With MACE-MPA-0 (machine-learned potential), we obtain for YMgAsO (space group P4/nmm, no. 129) an elastic stiffness constant C44 of 19.79 GPa, a νH of 0.315, a polycrystalline longitudinal sound velocity of 5.067 km/s, a polycrystalline shear wave velocity of 2.633 km/s and a θD from the mean sound velocity of 333.4 K.
With DFT (r2SCAN), we obtain for Cr4Mg2CAs (space group P-3m1) (remark: doubtful) an elastic stiffness constant C44 of 21.99 GPa, a νH of 0.341, a polycrystalline longitudinal sound velocity of 5.019 km/s, a polycrystalline shear wave velocity of 2.467 km/s and a θD from the mean sound velocity of 331.0 K.
With DFT (PBEsol), we obtain for HfSiSe (hafnium silicon selenide) (space group P4/nmm, no. 129) an elastic stiffness constant C44 of 98.71 GPa, a νH of 0.222, a polycrystalline longitudinal sound velocity of 5.203 km/s, a polycrystalline shear wave velocity of 3.110 km/s and a θD from the mean sound velocity of 393.6 K.
With PET-OMat-S (machine-learned potential), we obtain for CaFeC (space group P4/nmm) an elastic stiffness constant C44 of 22.77 GPa, a νH of 0.138, a polycrystalline longitudinal sound velocity of 5.223 km/s, a polycrystalline shear wave velocity of 3.385 km/s and a θD from the mean sound velocity of 435.5 K.
Calculations on LuZrSbO6 (space group P312) (on the lattice of LaZrSbO6) with SevenNet-l3i5 (machine-learned potential) yield an elastic stiffness constant C44 of 35.00 GPa, a νH of 0.270, a polycrystalline longitudinal sound velocity of 4.973 km/s, a polycrystalline shear wave velocity of 2.793 km/s and a θD from the mean sound velocity of 376.0 K.
Calculations on trirutile Ta₂VO₆ with PET-OMat-S (machine-learned potential) (remark: not the ground state) yield an elastic stiffness constant C44 of 60.79 GPa, a νH of 0.306, a polycrystalline longitudinal sound velocity of 5.915 km/s, a polycrystalline shear wave velocity of 3.124 km/s and a θD from the mean sound velocity of 453.8 K.
Calculations on Ce₄CuIn₃ (space group P4/mmm, no. 123) with PET-OMat-S (machine-learned potential) yield an elastic stiffness constant C44 of 44.99 GPa and a νH of 0.262.
With DFT (r2SCAN), we obtain for MoCo (space group Pm3̄m, no. 221) (remark: not the ground state) an elastic stiffness constant C44 of 140.1 GPa, a largest local magnetic moment (spin contribution) of 1.795 Bohr magnetons and a νH of 0.405.
Calculations on ordered In₀.₂Al₀.₈P₀.₂Sb₀.₈ (space group R3m, no. 160) with MACE-MPA-0 (machine-learned potential) yield an elastic stiffness constant C44 of 20.55 GPa, a νH of 0.308, an empirically estimated Vickers hardness of 3.471 GPa, a polycrystalline longitudinal sound velocity of 4.413 km/s, a polycrystalline shear wave velocity of 2.324 km/s and a θD from the mean sound velocity of 252.1 K.
With SevenNet-l3i5 (machine-learned potential), we obtain for KUF₆ (space group R3̄, no. 148) an elastic stiffness constant C44 of 4.45 GPa, a νH of 0.313, a polycrystalline longitudinal sound velocity of 2.112 km/s, a polycrystalline shear wave velocity of 1.101 km/s and a θD from the mean sound velocity of 139.6 K.
With rigid-ion Morse (force field), we obtain for BaGeO₃ (barium germanate) (space group R3̄m, no. 166) (lattice parameters set to BaSiO₃ values) an elastic stiffness constant C44 of 67.18 GPa, a νH of 0.300, a polycrystalline longitudinal sound velocity of 6.465 km/s, a polycrystalline shear wave velocity of 3.454 km/s and a θD from the mean sound velocity of 497.4 K.
With SevenNet-l3i5 (machine-learned potential), we obtain for CaPtN (space group P42/mmc) an elastic stiffness constant C44 of 27.45 GPa, a νH of 0.311, a polycrystalline longitudinal sound velocity of 4.253 km/s, a polycrystalline shear wave velocity of 2.227 km/s and a θD from the mean sound velocity of 288.8 K.